Calculated properties

At the HSE06 level, K$_{2}$TlVO$_{4}$ (Pmmn) shows a calculated E$_{g}$ (direct) of 4.65 eV, a calculated band gap with SOC of 4.25 eV and a calculated min. direct gap (incl. SOC) of 4.52 eV.

According to r2SCAN, Mg$_{3}$Ni$_{2}$In$_{4}$ (C2/m) has a 44 component of the elastic stiffness tensor in Voigt notation of 40.7 GPa, a 55 component of the elastic stiffness tensor in Voigt notation of 20.0 GPa, a 66 component of the elastic stiffness tensor in Voigt notation of 33.1 GPa, a 15 component of the elastic stiffness tensor in Voigt notation of 8.9 GPa, a 25 component of the elastic stiffness tensor in Voigt notation of 1.5 GPa and a 35 component of the elastic stiffness tensor in Voigt notation of 8.2 GPa.

According to r2SCAN, strontium selenite (P1) has a calculated E$_{g}$ (direct) of 4.82 eV.

According to r2SCAN, KYb(CO$_{3}$)$_{2}$ (C2/c) has a m$_{e}$* (DOS) of 16 m₀, a N$_{c}$ at room temperature of 1.6e+21 cm^-3, an E(next same-spin CB) − E(lowest CB) of 0.00 eV, a separation between the spin-up and spin-down conduction band minima of 4.51 eV, a hole mass of 2.6 m₀ and a m$_{h}$* (DOS) of 2.6 m₀.